First-principles data

According to PET-OMat-S (machine-learned potential), the (100) surface of WTiO4 (Imm2) (4.0 Å film) has a specific surface energy of 0.42 J/m2.

According to PBE+D3(BJ), a neutral Hf vacancy in HfZrS2Te2 (P3m1) (24-atom cell) has a density of states within about 0.4 eV of the Fermi energy of 0.273 states/eV per atom.

At the PBE level, a neutral H interstitial in AlN (F-43m) (54-atom cell, Al-rich) (remark: doubtful: it includes the strain energy of another functional's geometry) shows a ΔEf of 3.11 eV.

According to rSCAN, a sheet of InCl has a VBM depth below vacuum of 5.51 eV.

At the r2SCAN level, the (0 1 0) surface of Zn2SnO4 (Pbam) (4.9 Å thick film) shows a nearest-neighbor distance averaged over all atoms of 1.921 Å, a slab thickness d between the centres of the outermost atoms of 3.103 Å and a minimum interatomic distance of 1.889 Å.

According to PBEsol, 4H-Au (P63/mmc) has a unit cell dimension a of 2.868 Å, a cell parameter along the c axis of 9.538 Å, a ρ_calc of 19.26 g/cm^3, a nearest-neighbor distance averaged over all atoms of 2.868 Å and a minimum interatomic distance of 2.868 Å. When Au (native gold, Fm-3m) is measured, the density is 19.3 g/cm³.

At the PET-MAD-S 1.6 (machine-learned potential) level, a Mo_W center in WO3 (Im-3) (1 in every 8 substituted) shows a substitution energy of 1.41 eV.

According to r2SCAN, Al2B4P3N3 (C2) has an average nearest-neighbor distance around N (CN = 2) of 1.562 Å and an average nearest-neighbor distance around P (CN = 2) of 1.955 Å.

At the r2SCAN level, a Ga_Sn center (4-fold site) in Sn3N4 (I4_1/amd) (1 in every 12 substituted) shows a unit cell dimension a of 6.356 Å, a cell parameter along the c axis of 9.033 Å, a mean distance between the dopant and its 4 nearest neighbours of 2.024 Å and a ΔV_atom/V_atom of -1.378 %.

At the rSCAN level, In3Al2GaN6 (P31m) (remark: doubtful: it includes the strain energy of another functional's geometry) shows a formation energy per atom of -0.63 eV/atom.

At the PBEsol level, SnSiGe2 (P3m1) shows a unit cell dimension a of 4.128 Å and a cell parameter along the c axis of 20.23 Å.

According to PBEsol, Pd2Au3Cu2Si3 (P2/m) has a unit cell dimension a of 5.822 Å, a cell parameter along the b axis of 2.840 Å, a cell parameter along the c axis of 9.465 Å, a ρ_calc of 11.12 g/cm^3, a nearest-neighbor distance averaged over all atoms of 2.455 Å and a conventional unit cell angle β of 104.5 degrees.

At the PET-MAD-S 1.6 (machine-learned potential) level, the (10-10) surface of Ti2NbCN2 (P-3m1) (7.9 Å film) shows a specific surface energy of 2.90 J/m2.

At the HSE06+D3(BJ)-ATM level, Ba3HfTi2O9 (Cmm2) shows a theoretical maximum gap around the Fermi energy of 3.792 eV and a theoretical HOMO-LUMO gap of 3.792 eV.

At the PW91 level, a Ti_Na^{×} center in O3-NaTiO2 (28-atom host supercell) (remark: doubtful) shows a total magnetic moment per cell of 2.593 μB.

According to PET-MAD-S 1.6 (machine-learned potential), Ge3Si2C (Imm2) (remark: without LO-TO splitting) has a highest phonon wavenumber at q = 0 (without LO–TO splitting) of 761 cm⁻¹.